First-principles data

| Crystal | Space group | Case | Method | Remark | Energy measured from that of the C222 ordering with an unlike-pair fraction of 100% [meV/atom] |
|---|---|---|---|---|---|
| Cs2Cu2Te4Zr | P2, No. 3 | C222 order with 50% unlike pairs | HSE06 | doubtful: it includes the strain energy of another functional's geometry | 54.16 |
| Ag2K2S4Ti | P1, No. 1 | - | r2SCAN0 | doubtful: it includes the strain energy of another functional's geometry | 106.0 |
| Cs2Cu2HfSe4 | C2, No. 5 | - | HSE06 | - | 134.6 |
| Ag2Cs2Se4Zr | C222, No. 21 | C222 order with 50% unlike pairs | PBEsol | - | 46.68 |
| K2Au2ZrTe4 | C2 | - | WC | doubtful: it includes the strain energy of another functional's geometry | 109.7 |